Crystal; Case; Method; Remark; Binding energy Eb of the molybdenum 3d5/2 level with respect to the Fermi energy after calibration to one experimental line [eV]; Mo 3d5/2 binding energy shift relative to the substrate peak [eV]
bare Mo(110); "surface Mo atom (bonded to 10 Mo, and to S of the adsorbate; level with the adsorbate-free surface's top heavy atom; one of 2 alike) beside reacted MeSH (split into CH3S (on Mo) and H (on Mo)), coverage 0.89 per nm²"; PBEsol ΔSCF on r2SCAN+rVV10 geometries; "its lab check passed, but had no case like this; other products may be lower"; 227.71; -0.19